Calculated properties

At the PBEsol on HSE06 geometries level, S on Si's site next to interstitial F in diamond cubic Si in Fd-3m (charge 0, spin 1/2, about Cs symmetry, nucleus: S with 3 Si at 2.31 Å and 1 F at 2.47 Å, part of the defect, 2.31 Å from the atom with the most spin) (remark: probably depends on the cell's size; sensitive to the k-mesh; the isotropic part lacks core polarization) shows an isotropic ³³S hyperfine coupling a of 78.9 MHz and an axial ³³S hyperfine coupling b (A∥ = a + 2b) of 2.72 MHz.